First-principles data

PBEsol + transition-state theory with r2SCAN vibrations gives CuAl in C2/m (0.2 at.% excess Cu, cell with β = 125°) (remark: the same calculation in r2SCAN missed its lab check on diffusion in compounds; leaves out a mechanism that could be faster; a lower path may exist) an activation energy for net-transport (non-tracer) diffusion of whole formula units along the a axis at 300 °C of 1.76 eV, a log10[D<sub>f</sub>.u. (cm² s⁻¹)] for net mass transport, not tracer diffusion, at 100 °C, ∥ a of -25.3, a log10[D<sub>f</sub>.u. (cm² s⁻¹)] for net mass transport, not tracer diffusion, at 300 °C, ∥ a of -16.7 and a log10[D<sub>f</sub>.u. (cm² s⁻¹)] for net mass transport, not tracer diffusion, at 400 °C, ∥ a of -14.5. r2SCAN+rVV10 gives XeF2 adsorbed on bare α-quartz SiO2(0001), closed by siloxane bridges (coverage 0.70 per nm², intact) a surface deformation energy of 0.01 eV, an adsorbate deformation energy of 0.00 eV, an E<sub>int</sub> between the deformed adsorbate and surface of -0.35 eV, a nonlocal dispersion component of E<sub>ads</sub> of -0.19 eV, an adsorption-induced change in zero-point energy of 0.01 eV and a highest harmonic vibrational frequency of the adsorbate of 537 1/cm. DFT (r2SCAN) predicts that wurtzite-type AlN with zinc substituted on 8.33% and hafnium on 8.33% of the cation sites (no applied stress, one SQS realization with cell contents Al<sub>40</sub>Zn<sub>4</sub>Hf<sub>4</sub>N<sub>48</sub>) (remark: the same calculation in r2SCAN+rVV10 missed its lab check) has an ε∞ (E ⊥ c) of 4.59 and an ε<sub>∞</sub> parallel to c of 4.87. HSE06 on r2SCAN geometries gives an O atom (bonded to 1 In and 2 Zn; 3.12 Å from the defect) at interstitial H (charge +1; as a hydroxyl; nearest metals Zn at 2.5 Å, Zn at 2.5 Å, Zn at 2.5 Å, Zn at 2.6 Å and Zn at 2.7 Å) in amorphous In-Zn oxide (In:Zn = 1:5) (remark: such values missed their lab check; a learned potential made the glass) a ¹⁷O quadrupole coupling constant (C_Q) of 5.30 MHz. r2SCAN+rVV10 gives SiCl<sub>4</sub> adsorbed on the clean Ag(111) surface (coverage 0.87 per nm², reacted: split into SiCl3 (on Ag) and Cl (on Ag), 1 Si-Cl bond opened) (remark: this method missed its lab check; other products may be lower) an adsorption energy with surface reaction, referenced to the gas-phase molecule (exothermic negative) of -0.85 eV. HSE06 on r2SCAN+rVV10 geometries gives polar Pca2₁ ZrO<sub>2</sub> containing Sr on 3.12% of cation sites together with compensating O-site vacancies on 1.56% of O sites ((001) thin film, in-plane biaxial strain +2%, one Zr<sub>31</sub>SrO<sub>63</sub> quasirandom supercell, homogeneous ferroelectric switching with the path passing through the tetragonal polymorph) (remark: not checked against measurements; the tetragonal structure is no minimum here, so the path may pass by others) a polarization reversal barrier of 35.4 meV per formula unit. dielectric-dependent range-separated hybrid r2SCAN gives O2 on Se's site in free-standing monolayer 1T-HfSe2 (remark: a shallow level, mostly set by the cell's size; depends on the cell's size; one charge is never the lowest in HSE06 (negative U); such values missed their lab check) an E(-1/-2) - E<sub>VBM</sub> of 0.84 eV, an E<sub>CBM</sub> - E(-1/-2) of 1.22 eV and a Fermi-level position of the -1/-2 charge-state transition, with the vacuum level as zero of -5.65 eV. G₀W₀@r2SCAN + r2SCAN+rVV10 relaxation energies predicts that a N-on-Se substitution in orthorhombic GeAsSe in Pnna, no. 52 (remark: not converged with the cell's size; not checked against measurements) has an E(+1/0) - E<sub>VBM</sub> of 0.56 eV and an E(0/-1) - E<sub>VBM</sub> of 0.88 eV.